Computed values

Boltzmann equation in r2SCAN gives gadolinia (Gd2O3) [Ia-3] (remark: without scattering by spins) a ratio of κ_L in the most conductive direction to that in the least conductive at 300 K (Boltzmann transport, r²SCAN) of 1.00, a smallest principal value of the lattice thermal conductivity tensor at 300 K calculated with the r²SCAN functional of 9.70 W/(m·K) and a directionally averaged lattice thermal conductivity κ_L at 300 K from the r2SCAN phonon BTE of 9.73 W/(m·K). When it is measured, the thermal conductivity is 0.1 W/(cm K). Boltzmann equation in PET-MAD, on a structure that the potential relaxed and DFT didn't gives In3CdNaP4 [R3m] (temperature: 300) a directionally averaged lattice contribution to the thermal conductivity at 300 K (MLFF + BTE) of 1.68 W/(m·K), a κ_ph at 300 K along the most thermally conductive direction, from the BTE using a machine learning potential (MLP) of 2.28 W/(m·K), a lowest directional lattice thermal conductivity at 300 K from the Boltzmann transport equation with a machine-learning interatomic potential of 0.49 W/(m·K), a highest-to-lowest directional ratio of lattice thermal conductivity κ_l at 300 K obtained by solving the BTE with a machine learning potential (MLP) of 4.63, an orientation-averaged phonon thermal conductivity at 300 K excluding phonon-isotope scattering (BTE with MLIP force constants) of 1.69 W/(m·K) and an average fractional linewidth Γ/ω at T = 300 K from the phonon BTE with an ML potential of 4.06 %. DFT (r2SCAN) predicts that PbMg3Ba2Sb3 [P-3m1] has a net magnetization of 0.00 μ_B/atom. DFT (r2SCAN) gives OsN3F2 [P-1] an ε_elec from r2SCAN of 3.57. r2SCANh predicts that W2TiO8 [C2/c] has a V/N of 12.2 Å³ per atom. DFT (r2SCAN) predicts that the (210) face of TiZn2GeN4 [Pc] has a surface energy of 1.75 J/m2. Boltzmann transport with scattering in proportion to the density of states (r2SCAN's bands fitted to HSE06's, with spin-orbit coupling) predicts that WScB4 [Cmmm] (temperature: 600, bands: hse06, doping: 20) has a thermopower at 600 K for electron doping of 10²⁰ cm⁻³ in the DOS scattering model of -67 μV K⁻¹ and a Seebeck coefficient at 600 K and a hole concentration of 10²⁰ cm⁻³ (scattering rate proportional to the DOS) of -62 μV K⁻¹. phonons at Γ and the response to a field (r2SCAN) gives TeSe2 [P2/c] (temperature: 300, bands: hse06, carriers: holes, doping: 19) a total (electronic + ionic) dielectric constant passed to AMSET of 10.8 and an effective polar optical phonon energy of 15 meV. DFT (r2SCAN) gives Cu5LiCs2Se6 [P4_2/nnm] a resistivity–mean free path product of 33.5 10⁻¹⁶ Ω m², a best-axis ρλ product of 32.9 10⁻¹⁶ Ω m², a resistivity × electron MFP, worst axis of 34.8 10⁻¹⁶ Ω m² and a transport spin polarisation P_t (negative for minority spin) of 0.00 %. DFT (r2SCAN) gives the (111) face of PtNiCo2 [P4_2/mmc] a WF of 4.68 eV. r2SCAN+rVV10 predicts that PtLu2C [Cmcm] has an E_form of -0.83 eV atom⁻¹. DFT (r2SCAN) predicts that the (10-11) face of tantalum carbide (TaC) [P6_3/mmc] has a surface energy of 2.67 J/m2. In the lab, TaC (phase not stated) shows a mean surface energy of 1.29 J/m² (1373 K). r2SCAN+U gives barium molybdate (BaMoO4) [P2_1/c] (temperature: 300, grain: 10) a κ_ph ∥ c (300 K, BTE, r2SCAN with Hubbard U) of 0.92 W/(m·K). hybrid DFT (HSE06) gives LiSi2BP4 [I-4] a net magnetization of 0.00 μ_B/atom. r2SCAN+rVV10 gives Bi5NiBaNa3 [P4/nmm] a ρ_calc of 7.62 g/cm3, an E_compound − E_competing phases of 54 meV/atom, a cohesion energy of 2.74 eV atom⁻¹ and a density of states at the Fermi level of 0.50 per eV per atom. DFT (r2SCAN) gives the (10-13) surface of YVB4 [P6/mmm] a surface energy of 2.50 J/m2. DFT (PBEsol) predicts that AuLiSb [P6_3/mmc] has an E_form of -0.37 eV atom⁻¹. r2SCAN+rVV10 predicts that W3O13P2 [P2_1/c] has a transport spin polarisation P_t (negative for minority spin) of 59 %, a √⟨v_F²⟩ of 5.51 10⁵ m/s, a minimum plasma energy ħω_p over all directions of 0.24 eV, a resistivity–mean free path product of 37.3 10⁻¹⁶ Ω m², a best-axis ρλ product of 19.9 10⁻¹⁶ Ω m² and an ω_p,max of 3.78 eV. DFT (r2SCAN) gives CrAl3S6 [R3] an E_form of -1.17 eV atom⁻¹. DFT (r2SCAN) predicts that Al2GaP3 [Amm2] has a bulk modulus K of 80 GPa. DFT (r2SCAN) gives Sm2O2(O2) [C2/m] (temperature: 300) a lattice thermal conductivity along the c axis at 300 K (BTE, r2SCAN) of 9.72 W/(m·K) and a r2SCAN gain in phonon thermal conductivity at 300 K with all elements monoisotopic of 2.3 %. DFT (r2SCAN) gives Al4Cu4Ba [I4/mmm] a net magnetization of 0.00 μ_B/atom. DFT (r2SCAN) gives Zr7Ca2O16 [P-1] an E_form of -3.66 eV atom⁻¹. DFT (r2SCAN) gives the (0001) face of PtIrSb3 [R-3] a WF of 4.85 eV.